First-principles data

Q: What does PBEsol ΔSCF on r²SCAN+rVV10 geometries give for a Cl atom (bonded to Ti of the surface) of reacted SiH3Cl (split into SiH3 (on N and Ti) and Cl (on Ti)) on bare TiN(100) (coverage 0.86 per nm²) (remark: its lab check passed, but had no case like this; other products may be lower)?
A: The EB(Cl 2p3/2) (EF = 0, calibrated to one experimental line) is 198.69 eV.

Q: What does DD-RSH-CAM give for cobalt incorporated on the tantalum sublattice in orthorhombic tritantalum pentanitride (Wyckoff position 4c, coordinated by 6 N at an average distance of 2.08 Å) (remark: this charge state isn't settled)?
A: The shortest Co–N separation, defect charge +4 is 1.91 Å, the displacement of Co from the lattice site in charge state +4 is 0.85 Å, the shortest Co–N separation, defect charge +3 is 2.00 Å, the displacement of Co from the lattice site in charge state +3 is 0.66 Å, the shortest Co–N separation, defect charge +2 is 2.08 Å and the displacement of Co from the lattice site in charge state +2 is 0.32 Å.

Q: What does GGA-PBEsol give for Si2N2O in Cmc21 (sinoite structure, axes c < b < a, in tension along [010], other stresses relaxed) (remark: not checked against measurements)?
A: The engineering strain at the peak of the tensile stress–strain curve is 30 %.

Task: estimate the r²SCAN result for a Zn atom (bonded to 4 O; 2.65 Å from the defect) at an O vacancy holding one H (charge -1; as H on metal; the missing O was bonded to 3 Ga; nearest metals Ga at 1.9 Å, Ga at 2.0 Å, Ga at 2.5 Å, Ga at 2.9 Å and Zn at 3.0 Å) in amorphous Ga-Zn oxide (Ga:Zn = 5:1) (remark: such values missed their lab check; a learned potential made the glass; metals trap two of the electrons; includes a lasting rearrangement of the glass).
Answer: ⁶⁷Zn quadrupole coupling constant (C_Q) -19.0 MHz and asymmetry ηQ of the quadrupole coupling tensor 0.63

Q: What does r²SCAN+rVV10 on rev-vdW-DF2 geometries give for an ordered monolayer of the carboxylic acid C8H8O2 (R-COOH → RCOO* + ½ H2, R = benzyl) on bare Au(111) (3.92 molecules per nm², 2 per cell) (remark: this kind of calculation missed its lab check; such changes were mostly too negative; without the herringbone reconstruction)?
A: The work function shift ΔΦ on coating is -0.51 eV.

Task: estimate the harmonic transition-state theory on rev-vdW-DF2 result for the reaction NiCp(NO)* → Ni(cyclo[CCHCHCHCH])(NO)* + H* on Si-terminated NiSi2(111) precovered with 5.2 I per nm² (1.15 nm² surface supercell) (remark: this method missed its lab check on clean surfaces' barriers; may be too fast, as any rise to the separated fragments isn't counted).
Answer: log10 γ (reaction probability per gas-phase collision with the surface, no blocking by the layer, 300 °C) -8.0

Task: estimate the GGA-PBEsol result for Cr randomly substituted for W in wolfram in Im-3m (concentration of 25.0 per 100 host sites).
Answer: electronic density of states at the Fermi energy, N(EF) 0.57 states/(eV atom)

Q: What does rev-vdW-DF2//r²SCAN+rVV10 give for the removal of one surface atom as TiO2(g) on rearranged form of bare C54-TiSi2(001), after adsorbing 5.1 O per nm² (surface unit cell of 1.57 nm²) (remark: not checked against measurements; a rebuilt layer, which a real surface needn't reach; an upper bound)?
A: The removal energy of the most easily removed site found, with surface species providing any ligands is 6.84 eV.

Q: What does optB88-vdW//rev-vdW-DF2 give for the reaction Ni(iPr-dad)2* → Ni(CH3CH(CH3)NCHCHNC(CH3)CH3)(iPr-dad)* + H* on Ni/Si-terminated NiSi(111) precovered with 3.9 CH3 per nm² (1.54 nm² cell, iPr-dad: 1,4-diisopropyl-1,4-diazabutadiene) (remark: the same calculation in rev-vdW-DF2 missed its lab check on clean surfaces' barriers; any barrier to entering the layer is left out)?
A: The apparent activation barrier, referenced to the gas-phase reactant is -0.52 eV.

Task: estimate the rev-vdW-DF2 result for SiH3N(CH3)2 adsorbed on Si-terminated tetragonal WSi2(112) precovered with 6.4 Br per nm² (1.24 nm² cell) (remark: this method missed its lab check on clean surfaces; the surface itself rearranges; the layer has a lower arrangement that the search missed; it binds differently on the clean surface).
Answer: change in E_ads with respect to the pristine surface (positive = less strongly bound) 0.89 eV

Task: estimate the optB86b-vdW on r²SCAN geometries result for Fe on B's site in HfB2 in P6/mmm (rich limits set by the pure elements or spontaneous vacancies, ignoring other compounds) (remark: not checked against measurements; may not be converged with the cell's size).
Answer: heat of solution of bulk iron at the Hf-rich limit 2.37 eV and heat of solution of bulk iron at the B-rich limit 3.93 eV

Q: What does r²SCAN give for carbon incorporated on the silicon sublattice complexed with carbon incorporated on the silicon sublattice in β-trisilicon tetranitride (total magnetic moment 1 μB for q = -1 and 0 μB for q = -2, metastable configuration at q = -2) (remark: one charge is never the lowest (negative U); such values missed their lab check)?
A: The E_rel (q = -1, from the q = -2 geometry) is 0.99 eV, the HR factor, q = -1, starting at the q = -2 geometry is 16, the effective phonon energy ħΩ in charge state -1, along the -1/-2 configuration coordinate is 54 meV, the E_rel (q = -2, from the q = -1 geometry) is 0.69 eV, the HR factor, q = -2, starting at the q = -1 geometry is 11 and the effective phonon energy ħΩ in charge state -2, along the -1/-2 configuration coordinate is 53 meV.

Task: estimate the r²SCAN+rVV10 result for one N2 molecule on free-standing pristine graphene (permeation TS) (remark: bonds of the sheet break open; the gas bonds to the opening on its way, and may stay there).
Answer: frozen-sheet ν̃_harm of the highest guest mode 1491 1/cm, 2nd highest harmonic vibrational frequency of the guest (sheet fixed) 1313 1/cm, guest harmonic frequency ω (mode 3 in descending order, sheet held stationary) 1234 1/cm, harmonic frequency of the guest's 4th highest mode (frozen sheet) 896 1/cm, harmonic frequency of the guest's 5th highest mode (frozen sheet) 546 1/cm and real wavenumber along the path with the sheet held still 234 cm-1

Q: What does r²SCAN+rVV10//rev-vdW-DF2 give for the reaction Al(CH3)2Cl* → Al(CH3)Cl* + CH3* on Al/Rh-terminated RhAl(110) precovered with 15.8 Rh per nm² (1.01 nm² cell) (remark: the same calculation in rev-vdW-DF2 missed its lab check on clean surfaces' barriers; an adsorbed state may be short-lived; it may split as it lands; no saddle, as the path falls straight to the products; the top lies below the separated reactants or products)?
A: The maximum energy along the proposed reaction path, relative to the adsorbed reactant is -0.03 eV.

Q: What does rev-vdW-DF2 give for the band of the O-H stretch of hydrogen-bonded OH bonded to Hf and Si (one mode per cell) at the reacting site before the step O-HfI3* + H2S → O-HfI2(SH)* + HI (earlier: HfI4 binds at O-H and loses I as HI) on α-cristobalite SiO2(101) surface with 4.9 single silanol groups per nm² (1.6 nm² supercell) (remark: not checked against measurements)?
A: The integrated IR absorption intensity per cell, polarised along the surface normal is 2.7 km/mol.

Q: What does r²SCAN+rVV10 give for the ligand transfer F* + CCl4 → Cl* + CFCl3, which hands Cl to a top Zn atom (originally bonded to 5 F) on ZnF2(110) surface (surface unit cell of 1.65 nm²) (remark: not checked against measurements)?
A: The binding energy of the reactant on the surface before reaction (negative if bound) is -0.81 eV, the ΔE_rxn (separated reactants → separated products) is -0.52 eV, the reaction energy from the separated reactants to the adsorbed products, before desorption is -1.31 eV and the ΔE_des of the gaseous product is 0.80 eV.

Q: What does B3LYP-D4/C-PCM give for the transition state in the aqueous cleavage of the Cd-Te bond of Cd(OH)(H2O)2-TeH (a cluster model of CdTe) by OH⁻ (3 further explicit waters, etchant at 1 mol/L, hydrolysis; at this point: Cd-Te breaks)?
A: The internuclear distance of the scissile Cd–Te bond to the leaving group is 3.875 Å and the imaginary frequency (absolute value) is 42 1/cm.

Task: estimate the HSE result for Pt on Zr's site in monoclinic ZrO2 in P21/c (net spin 0 μB at charge 0 and 1 μB at charge -1) (remark: one charge is never the lowest (negative U); such values missed their lab check).
Answer: E_rel (q = 0, from the q = -1 geometry) 1.50 eV, HR factor, q = 0, starting at the q = -1 geometry 27, effective phonon energy ħΩ in charge state 0, along the 0/-1 configuration coordinate 51 meV, E_rel (q = -1, from the q = 0 geometry) 1.39 eV, HR factor, q = -1, starting at the q = 0 geometry 30 and effective phonon energy ħΩ in charge state -1, along the 0/-1 configuration coordinate 42 meV

Q: What does HSE06 on r²SCAN geometries give for an O atom (neighbours Ga at 1.83 Å (which has 4 O), Ga at 1.93 Å (4 O), Ga at 2.11 Å (5 O); 1.51 Å from the defect) at an O vacancy (charge +2; the missing O was bonded to 3 Ga; nearest metals Ga at 1.9 Å, Ga at 1.9 Å, Ga at 2.1 Å, Ga at 3.2 Å and Zn at 3.5 Å) in amorphous GaZnO_x (Ga/Zn = 2/1) (remark: such values missed their lab check; a learned potential made the glass; includes a lasting rearrangement of the glass)?
A: The nuclear quadrupole coupling constant C_Q of ¹⁷O is 5.69 MHz and the asymmetry ηQ of the quadrupole coupling tensor is 0.37.

Q: What does HSE give for N-on-O substitutional defect near the amorphous HfO2/amorphous InGa3Zn2O8 heterointerface (1.5 Å from interface 1 in a-InGa3Zn2O8, coordinated by 2 Ga and 1 Hf) (remark: one site in one model; includes a wider rearrangement of the stack; not converged with the cell's size; this method missed its lab check)?
A: The defect effective U parameter centered on charge state 0 is -1.42 eV.

Task: estimate the r²SCAN+rVV10 result for the band of the N-H stretch of weakly hydrogen-bonded NH bonded to three Ga (one mode per cell) at the reacting site after the step N-H* + HfCl4 → N-HfCl3* + HCl on GaN(10-10) with NH2 and H coadsorbed one per site on all first-layer Ga and N atoms respectively (1.0 nm² supercell) (remark: not checked against measurements; the product may have lower forms).
Answer: integrated IR absorption intensity per cell, polarised along the surface normal 30 km/mol

Q: What does harmonic transition-state theory on rev-vdW-DF2 give for the reaction Ru(tmm)(CO)3* → Ru(CH2C(CH)CH2)(CO)3* + H* on Ru(10-15) precovered with 8.9 NH per nm² (1.69 nm² cell, tmm: trimethylenemethane) (remark: this method missed its lab check on clean surfaces' barriers; may be too fast, as any rise to the separated fragments isn't counted)?
A: The log₁₀ of the forward rate constant kf (s⁻¹) at 200 °C is 2.5, the log₁₀ of the forward rate constant kf (s⁻¹) at 300 °C is 4.3, the log₁₀ of the forward rate constant kf (s⁻¹) at 400 °C is 5.6 and the log10 γ (reaction probability per gas-phase collision with the surface, no blocking by the layer, 300 °C) is 0.0.

Task: estimate the RPBE//rev-vdW-DF2 result for the reaction Ir(hfac)(CO)2* → Ir(CO)2* + hfac* on Ir(211) precovered with 7.7 NH per nm² (1.82 nm² cell, hfac: hexafluoroacetylacetonate) (remark: an adsorbed state may be short-lived; it may split as it lands; the barrier may be far too high, as the path may not begin at the reactant's lowest pose; DFT didn't follow the whole path; the reactant is unbound in this method, so this means little).
Answer: activation barrier relative to the adsorbed reactant 0.30 eV

Task: estimate the optB88-vdW on rev-vdW-DF2 geometries result for an ordered monolayer of the carboxylic acid C3H6O2 (R-COOH → RCOO* + ½ H2, R = ethyl) on pristine Ag(111) (packing density 3.97 molecules/nm², 2 per supercell) (remark: not checked against measurements; noisy by about 0.05 eV).
Answer: substrate work function before coating 4.81 eV

Task: estimate the PBEsol on r²SCAN geometries result for scandium incorporated on the aluminum sublattice in niobium trialuminide in I4/mmm (lowest-energy inequivalent site, rich limits bounded by the elemental phases or spontaneous vacancy formation, competing compounds not considered) (remark: not checked against measurements).
Answer: heat of solution of bulk scandium at the Nb-rich limit -0.02 eV and heat of solution of bulk scandium at the Al-rich limit 0.55 eV

Q: What does r²SCAN with half a core hole give for an O atom (of a hydroxyl; neighbours Ga at 1.86 Å (which has 4 O), In at 2.11 Å (6 O); H at 1.023 Å; 1.02 Å from the defect) at interstitial H (charge +1; as a hydroxyl; nearest metals Ga at 2.3 Å, In at 2.6 Å, In at 2.7 Å, In at 2.9 Å and In at 2.9 Å) in amorphous indium gallium zinc oxide with an atomic ratio of In:Ga:Zn = 2:3:1 (broadening of 1 eV, energy axis shifted so the ZnO peak matches experiment) (remark: not checked against measurements; a learned potential made the glass)?
A: The O K-edge absorption cross section at the 1st of 3 peaks is 0.59 Mb, the σ_peak (O K-edge, 2nd of 3 peaks) is 0.75 Mb and the O K-edge NEXAFS cross section at the 3rd of 3 maxima is 1.63 Mb.

Q: What does r²SCAN give for HfO2:Er (Pca2₁, 6.25% cation-site substitution, 1.56% of O sites vacant for charge balance) (uniform switching through the tetragonal structure, (111) film, ε_biax = +2%, one quasirandom Hf30Er2O63 cell) (remark: the same calculation in r2SCAN+rVV10 missed its lab check; the tetragonal structure is distorted; real films switch at far lower fields)?
A: The Ec (intrinsic, max. path slope, forward) is 12.6 MV/cm and the intrinsic coercive field from the maximum slope of the switching path, backward is 10.6 MV/cm.

Q: What does rev-vdW-DF2//r²SCAN+rVV10 give for the reaction O-H* + Si2Cl6 → O-Si(SiCl3)Cl2* + HCl (first ligand exchange; SiCl3 = trichlorosilyl) on hydroxylated anatase TiO2(001), with 4.7 terminal OH per nm² (1.28 nm² cell) (remark: not checked against measurements; other bonds change too)?
A: The ΔE_rxn from the separated reactants to the separated products is -0.07 eV, the reaction energy from separated reactants to adsorbed products, before desorption is -0.07 eV and the energy of desorption of the gaseous product is 0.00 eV.

Task: estimate the HSE06 on r²SCAN geometries result for Si3Ge (P-4m2) with Sb on 1.04% of the Si sites (3.8×10²⁰ cm⁻³) (ordered alloy, periodic array of neutral dopants, site beside 2 Si and 2 Ge, at the undoped r2SCAN lattice, site symmetry mm2, no spin-orbit coupling) (remark: not checked against measurements; another form is close in energy, and other methods may prefer it).
Answer: band velocity at the Fermi surface normalized to the undoped band's (corrected for the dopant array's band folding) 1, unfolded-band spectral weight at kF 98 %, projection of the band onto Sb atoms at the Fermi surface 2.6 % and host band weight on the substitution site before doping (at the Fermi surface) 0.7 %

Q: What does r²SCAN give for near-interfacial O_i defect in an a-HfO2/a-In3GaZn2O8 stack (0.3 Å into amorphous In3GaZn2O8 from interface 2, bonded to 1 Hf + 1 In + 1 O at charge 0 and to 2 Hf + 1 In at charge -2) (remark: one site in one model; not converged with the cell's size; its depth differs with its charge; the same calculation in HSE06 missed its lab check)?
A: The defect effective U parameter centered on charge state -1 is -1.12 eV.

Task: estimate the r²SCAN result for an In atom (bonded to 6 O; 3.76 Å from the defect) at an O vacancy with one H 3.9 Å away (charge -1; as H on metal; the missing O was bonded to 2 Ga and 1 Zn; the metals nearest to the vacant site are Ga at 1.3 Å, Ga at 2.1 Å, In at 2.1 Å, Ga at 3.3 Å and Ga at 3.4 Å) in amorphous In-Ga-Zn oxide (In:Ga:Zn = 1:2:1) (remark: such values missed their lab check, which had only other elements; a learned potential made the glass; metals trap two of the electrons, and in HSE06 such forms are almost never as stable as charge +1).
Answer: ¹¹⁵In nuclear quadrupole coupling constant (C_Q) 225 MHz and asymmetry ηQ of the quadrupole coupling tensor 0.84

Q: What does r²SCAN give for S in place of Sc at the Al3Sc(111)/AlN(000-1) (wurtzite, N-terminated) coincidence interface (one solute per 1.16 nm² of interface, lattice-matched at 4:13 surface cells with a 13.9° twist, mismatch strain of 3.2% and 3.2% taken up by AlN) (remark: not checked against measurements; an idealized interface, with no sites tried inside the AlN; the solute relaxes over 1 Å off that site)?
A: The minimum segregation energy over all sites, relative to a substitutional site in bulk Al3Sc (negative if bound) is -2.57 eV.